Calculated properties

HSE06 run on Mg2GaCr3S8 (R-3m) finished: computed minimum vertical gap between the valence and conduction bands = 2.38 eV, computed band gap including spin-orbit coupling = 2.36 eV
r2SCAN with the coupling to phonons run on AlSc3O (Pm-3m) finished: Sommerfeld constant from r2SCAN with any spin-orbit coupling correction included = 10.64 mJ/(mol K²)
r2SCAN run on CoFeSm (Imma) finished: Ep,mid/Ep,max of the three principal plasma energies = 0.95, integrated solar absorptance A_sol of an optically flat surface = 41 %, T_vis (daylight, 10 nm thick film) = 19 %, LSPR quality factor −ε′/ε″ (λ = 633 nm) = 0.00, R(633 nm) = 59 %, reflectance contrast between polarisations at 633 nm = 2 points
Boltzmann equation in r2SCAN+U run on MnFe3O5 (Cmcm) (remark: without scattering by spins) finished: ratio of maximum to minimum directional lattice thermal conductivity at room temperature from the Boltzmann transport equation with r2SCAN+U = 1.86, minimum over directions of the lattice thermal conductivity κl at room temperature from Boltzmann transport using r2SCAN with a Hubbard U correction = 3.74 W/(m K), r2SCAN+U direction-averaged lattice thermal conductivity κL at room temperature = 5.15 W/(m K)